Compound & Space group & Case & Functional & Result \\
\hline
ordered Sn$_{0.5}$Ge$_{0.25}$Si$_{0.25}$ & R3m & point defect $\mathrm{Sb_{Sn}}$ (next to 1 Si and 3 Sn), 1 in 14 & PET-OMat-S (machine-learned potential) & energy of substitution 0.06 eV \\
HfTiN & Cmmm & - & DFT-PBEsol & density of states within about 0.2 eV of the Fermi energy 0.456 states/eV per atom \\